optB86b-vdW on r2SCAN geometries run on Nb4N3 in I4/mmm, interstitial Cr (remark: not checked against measurements) finished: solution energy (against bulk Cr) = 4.83 eV
hybrid DFT (HSE06) run on sinoite (Si2N2O), Sc_Si, total spin moment of 1 μB in the 0 charge state and 0 μB in the -1 charge state (remark: such energies were too low in their lab check) finished: vertical emission energy if radiative (electron capture at charge 0) = 4.62 eV, vertical photoionization energy (hole release from charge 0) = 1.98 eV
HSE06 ΔSCF on r2SCAN+rVV10 geometries run on surface-hydroxylated (0001) α-Al2O3 (areal density of bridging OH = 15.3 nm⁻²), N atom (in a molecule with no bond to the surface; bonded to 2 C and Ta; N-C 1.44 to 1.45 Å, N-Ta 2.03 Å; one of 4 alike) of intact adsorbed Ta(NMe2)5, adsorbate coverage of 0.73 per nm² (remark: not checked against measurements) finished: core-level N 1s binding-energy shift (relative to N bonded to 2 C and Ta in gaseous Ta(NMe2)5, a mean over 4 such atoms) = -0.79 eV
hybrid DFT (HSE06) run on interstitial O near the interface of monoclinic ZrO2(001) on amorphous SiO2, 3.6 Å into the monoclinic ZrO2 from interface 1, bonded to 1 O + 3 Zr at charge +2, bonded to 3 Zr at charge -2 (remark: one site in one model; shallow levels aren't counted; includes a wider rearrangement of the stack; the defect moves or rebonds away from this site; its depth differs with its charge) finished: stable charge with the Fermi level at the VBM of monoclinic ZrO2 = 2 e, stable charge with the Fermi level at the CBM of monoclinic ZrO2 = -2 e
ωB97M-V/SMD//B3LYP-D4 run on rupture of the Si-N bond of Si(NH2)F2-NHSiH3 (cluster model of silicon nitride) in aqueous solution by the anion HO2⁻ with its O-O bond kept, 3 additional explicit H₂O, etchant at 1 mol L⁻¹, alternative pathway (associative) rather than the lowest found (remark: this method missed its lab check; ωB97M-V's Si-N barriers are far below those from measured etch rates) finished: Gibbs energy barrier at 25 °C (largest rise from the reactants or any minimum reached first) = 45.1 kJ/mol
ωB97M-V/C-PCM//B3LYP-D4 run on the aqueous oxidation of the Si-Ge bond of Si(GeH3)(OH)2-GeH3 (a cluster model of SiGe) by HO2⁻, 4 further explicit waters, etchant at 1 mol/L, multistep oxidation (remark: this method missed its lab check) finished: Gibbs energy of the reactant complex relative to the separated reactants (25 °C) = -23.0 kJ/mol, Gibbs energy of the first transition state relative to the separated reactants (Si-O forms, 25 °C) = 12.9 kJ/mol, Gibbs energy of the intermediate relative to the separated reactants (adduct, 25 °C) = -25.4 kJ/mol, Gibbs energy of the second transition state relative to the separated reactants (Ge-O forms, Si-Ge breaks, O-O breaks and H transfer, 25 °C) = 1.1 kJ/mol, Gibbs energy of the product complex relative to the separated reactants (25 °C) = -488.6 kJ/mol
harmonic transition-state theory on r2SCAN+rVV10//rev-vdW-DF2 run on *CH3C(C)OH → *CH2C(C)OH + *H over Ir(100) (remark: the same calculation in rev-vdW-DF2 missed its lab check on barriers) finished: log10 of the forward rate constant in s⁻¹ (200 °C) = 3.5, log10 of the forward rate constant in s⁻¹ (300 °C) = 5.0, log10 of the forward rate constant in s⁻¹ (400 °C) = 6.0, log10 of the backward rate constant in s⁻¹ (300 °C, per site at unit coverages) = 4.1
binary-encounter-Bethe (BEB) theory on G0W0 levels//ωB97X-D3(BJ) run on gaseous GeMe(vinyl), name: methyl(vinyl)germanium (remark: not checked against measurements) finished: electron energy at the peak of the ionization cross section = 64 eV